Calculated properties

[HSE06 ΔSCF on r2SCAN+rVV10 geometries] hydrogen-passivated Si(100)-2×1 surface with a single H on every dimer atom, surface Si atom (bonded to 3 Si, and to O of the adsorbate; level with the adsorbate-free surface's top heavy atom) beside reacted HCHO (turned into CH3O (with H from the slab, on Si)), coverage 0.85 per nm² (remark: other products may be lower): Si 2p3/2 core-level binding energy (CLBE, from the surface's pre-adsorption vacuum level, aligned to one measured peak) = 104.74 eV, Si 2p3/2 BE shift from the substrate signal = 0.83 eV
[HSE06 ΔSCF on r2SCAN+rVV10 geometries] dehydrated amorphous SiO2 with strained, exposed Si sites and 1.4 free OH/nm², surface Si atom (bonded to 3 O, and to O of the adsorbate; 3.0 Å below the adsorbate-free surface's top heavy atom) beside reacted acetone (inserted into a surface Si-O bond), coverage 0.69 per nm² (remark: its lab check passed, but had no case like this; one small patch, and a learned potential made the glass; the surface is metastable, as it has a lower form; other products may be lower): Si 2p3/2 core-level binding energy (CLBE, from the surface's pre-adsorption vacuum level, aligned to one measured peak) = 108.83 eV, Si 2p3/2 BE shift from the substrate signal = -0.03 eV
[HSE06 ΔSCF on r2SCAN+rVV10 geometries] gaseous bis(diethylamino)silane (SiH2(NEt2)2), Si atom (bonded to 2 H and 2 N), isolated molecule: Si 2p3/2 CEBE (vs. vacuum, calibrated to one measured line) = 106.16 eV, ΔBE(Si 2p3/2) vs. gas-phase SiH4 (reference Si bonded to 4 H) = -0.94 eV
[r2SCAN ΔSCF on r2SCAN+rVV10 geometries] Si0.5Ge0.5(100)-(2×1), with one H on each dimer atom, surface Si atom (bonded to 2 Si and Ge, and to O of the adsorbate; 1.3 Å below the adsorbate-free surface's top heavy atom) beside reacted N2O (split into N2 (with no bond to the surface) and O (on Si)), coverage 0.82 per nm² (remark: one random arrangement of the alloy; other products may be lower): Si 2p3/2 core-level binding energy (CLBE, from the surface's pre-adsorption vacuum level, aligned to one measured peak) = 104.80 eV, Si 2p3/2 BE shift from the substrate signal = 0.84 eV, initial-state Si 2p3/2 chemical shift referenced to the substrate signal = 0.46 eV, final-state term of ΔEB(Si 2p3/2) relative to the substrate peak = 0.38 eV
[r2SCAN ΔSCF on r2SCAN+rVV10 geometries] bare CoSi2(111) slab whose topmost trilayer is Si–Co–Si, surface Si atom (bonded to 3 Co, and to N of the adsorbate; level with the adsorbate-free surface's top heavy atom) beside intact adsorbed NMe3, coverage 0.91 per nm² (remark: its lab check passed, but had no case like this): Si 2p3/2 binding energy (referenced to the Fermi level, calibrated to one measured line) = 99.36 eV, Si 2p3/2 BE shift from the substrate signal = -0.03 eV, initial-state Si 2p3/2 chemical shift referenced to the substrate signal = 0.09 eV, final-state term of ΔEB(Si 2p3/2) relative to the substrate peak = -0.12 eV
[r2SCAN ΔSCF on r2SCAN+rVV10 geometries] (110) surface of molybdenum with a 2×1 superstructure of oxygen in threefold hollows at half-monolayer coverage, Si atom (in SiH3; bonded to 3 H, and to O of the surface) of reacted SiH4 (split into SiH3 (on O) and H (on Mo)), coverage 0.89 per nm² (remark: its lab check passed, but had no case like this; other products may be lower): Si 2p3/2 binding energy (referenced to the Fermi level, calibrated to one measured line) = 101.36 eV
[r2SCAN ΔSCF on r2SCAN+rVV10 geometries] clean NiSi(010) (Pnma setting, b the shortest axis), surface Si atom (bonded to 4 Ni and Si, and to C of the adsorbate; 0.1 Å above the adsorbate-free surface's top heavy atom) beside intact adsorbed CF2, coverage 0.89 per nm² (remark: its lab check passed, but had no case like this; the thin slab distorts; the surface is metastable, as it has a lower form; at best metastable, as a reacted form is lower; a bond of the surface opens): Si 2p3/2 binding energy (referenced to the Fermi level, calibrated to one measured line) = 99.22 eV, Si 2p3/2 BE shift from the substrate signal = -0.35 eV, initial-state Si 2p3/2 chemical shift referenced to the substrate signal = -0.38 eV, final-state term of ΔEB(Si 2p3/2) relative to the substrate peak = 0.03 eV
[RPBE ΔSCF on r2SCAN+rVV10 geometries] bare C54-TiSi2(001), surface Si atom (bonded to 3 Si and 4 Ti, and to C of the adsorbate; 0.1 Å above the adsorbate-free surface's top heavy atom) beside intact adsorbed acetone, coverage 0.64 per nm² (remark: its lab check passed, but had no case like this; the thin slab distorts; the surface is metastable, as it has a lower form): Si 2p3/2 binding energy (referenced to the Fermi level, calibrated to one measured line) = 99.34 eV, Si 2p3/2 BE shift from the substrate signal = 0.26 eV
[RPBE ΔSCF on r2SCAN+rVV10 geometries] clean (110) surface of tungsten, Si atom (in C5H16NSi2; bonded to N and 3 C) of reacted SiMe3(NHSiMe3) (split into C5H16NSi2 (on W) and CH3 (on W)), coverage 0.88 per nm² (remark: its lab check passed, but had no case like this; other products may be lower): Si 2p3/2 binding energy (referenced to the Fermi level, calibrated to one measured line) = 101.02 eV
[r2SCAN ΔSCF on r2SCAN+rVV10 geometries] clean (111) surface of iridium, Si atom (bonded to 4 O) of intact adsorbed Si(OEt)4, coverage 0.98 per nm² (remark: its lab check passed, but had no case like this): Si 2p3/2 binding energy (referenced to the Fermi level, calibrated to one measured line) = 102.54 eV
[RPBE ΔSCF on r2SCAN+rVV10 geometries] clean (0001) surface of ruthenium, Si atom (in CH3Cl2Si; bonded to C and 2 Cl, and to Ru of the surface) of reacted SiMeCl3 (split into CH3Cl2Si (on Ru) and Cl (on Ru)), coverage 0.99 per nm² (remark: its lab check passed, but had no case like this; other products may be lower): Si 2p3/2 binding energy (referenced to the Fermi level, calibrated to one measured line) = 100.82 eV
[PBEsol ΔSCF on r2SCAN+rVV10 geometries] bare (100) face of MgO, Si atom (bonded to 3 C and Cl) of intact adsorbed SiMe3Cl, coverage 0.71 per nm² (remark: its lab check passed, but had no case like this; at best metastable, as a reacted form is lower): Si 2p3/2 core-level binding energy (CLBE, from the surface's pre-adsorption vacuum level, aligned to one measured peak) = 106.38 eV
[PBEsol ΔSCF on r2SCAN+rVV10 geometries] amorphous InGaZnO4 with 6.9 OH per nm², Si atom (bonded to 3 H and N; one of 2 alike) of intact adsorbed trisilylamine, coverage 0.86 per nm² (remark: its lab check passed, but had no case like this; one small patch, and a learned potential made the glass; the surface is metastable, as it has a lower form; at best metastable, as a reacted form is lower): Si 2p3/2 core-level binding energy (CLBE, from the surface's pre-adsorption vacuum level, aligned to one measured peak) = 105.73 eV
[RPBE ΔSCF on r2SCAN+rVV10 geometries] gaseous tris(trimethylsilyl)antimony (Sb(SiMe3)3), Si atom (bonded to 3 C and Sb; one of 3 alike), isolated molecule (remark: its lab check passed, but lacked some of these elements): Si 2p3/2 CEBE (vs. vacuum, calibrated to one measured line) = 105.26 eV, ΔBE(Si 2p3/2) vs. gas-phase SiH4 (reference Si bonded to 4 H) = -1.84 eV
[PBEsol ΔSCF on r2SCAN+rVV10 geometries] hydroxylated (-111) face of monoclinic-phase HfO2 bearing 2.3 terminal and 2.3 bridging OH groups per square nanometer, Si atom (bonded to H and 3 N) of intact adsorbed SiH(NMe2)3, coverage 0.76 per nm² (remark: its lab check passed, but had no case like this): Si 2p3/2 core-level binding energy (CLBE, from the surface's pre-adsorption vacuum level, aligned to one measured peak) = 106.42 eV
[PBEsol ΔSCF on r2SCAN+rVV10 geometries] bare (110) face of RuAl, Si atom (in Cl2Si; bonded to 2 Cl, and to 2 Ru of the surface) of reacted Si2Cl6 (split into Cl3Si2 (on Ru) and 3 × Cl (on Al and Ru)), coverage 1.00 per nm² (remark: its lab check passed, but had no case like this; other products may be lower): Si 2p3/2 binding energy (referenced to the Fermi level, calibrated to one measured line) = 100.72 eV
[PBEsol ΔSCF on r2SCAN+rVV10 geometries] gaseous dibromosilane (SiH2Br2), Si atom (bonded to 2 H and 2 Br), isolated molecule: Si 2p3/2 CEBE (vs. vacuum, calibrated to one measured line) = 108.44 eV, ΔBE(Si 2p3/2) vs. gas-phase SiH4 (reference Si bonded to 4 H) = 1.34 eV
[HSE06 ΔSCF on r2SCAN+rVV10 geometries] beta-Si3N4 (0001) (clean surface), surface Si atom (bonded to 3 N, and to O of the adsorbate; 0.2 Å below the adsorbate-free surface's top heavy atom; one of 2 alike) beside reacted acetylacetone (enol) (split into C5H7O2 (on N and Si) and H (on N)), coverage 0.67 per nm² (remark: its lab check passed, but had no case like this; the surface is metastable, as it has a lower form; other products may be lower): Si 2p3/2 core-level binding energy (CLBE, from the surface's pre-adsorption vacuum level, aligned to one measured peak) = 107.53 eV, Si 2p3/2 BE shift from the substrate signal = 0.72 eV
[HSE06 ΔSCF on r2SCAN+rVV10 geometries] 4H-SiC(0001) surface with each topmost Si atom capped by one H atom, Si atom (in C3H9Si; bonded to 3 C, and to Si of the surface) of the adsorbed product of the step Si-H* + SiMe3(NMe2) → Si-SiMe3* + HNMe2, coverage 1.02 per nm² (remark: its lab check passed, but had no case like this; the product may have lower forms): Si 2p3/2 core-level binding energy (CLBE, from the surface's pre-adsorption vacuum level, aligned to one measured peak) = 104.89 eV, Si 2p3/2 BE shift from the substrate signal = -0.75 eV